Calculated properties

[PBEsol] Ni5Cu3In4 (P2/m), neutral Cu vacancy defect (Vac_Cu) (next to 4 In and 8 Ni), 24-atom host supercell, chemical potentials taken from the elemental phases: defect formation enthalpy ΔHf = 1.2 eV
[LDA] NbRh2Pt (P4/mmm): electronic density of states near the Fermi level (within about 0.4 eV) = 0.592 states/eV per atom
[r2SCAN] CdSiSb2, (110) film, thickness ≈ 9 Å, indices referred to the ordered cell, P substituted for the outermost Sb: EA = 4.5 eV
[PET-OMAD-S (machine-learned potential)] Cd2HgSe2Te (P3m1): formation energy from the elements = -0.4 eV atom⁻¹
[PBEsol] Ga5AlN3P3 (Cm), neutral P vacancy defect (Vac_P) (site 1 of 3), 36-atom simulation cell: electronic density of states near the Fermi level (within about 0.4 eV) = 0.091 states/eV per atom
[PBEsol+U] La2ScFeO6 (P-1) (remark: not the ground state): largest atomic spin magnetic moment = 4.117 μ_B
[PET-MAD-S 1.6 (machine-learned potential)] FrAlPo2 (C2/c), (100) surface, 11.2 Å film: E_surf = 0.2 J m-2
[SevenNet-0 (machine-learned potential)] CsCr5Se8 (C2/m), neutral Se vacancy (site 4 of 4), 28-atom cell, from the pure elements: defect formation enthalpy ΔHf = 1.9 eV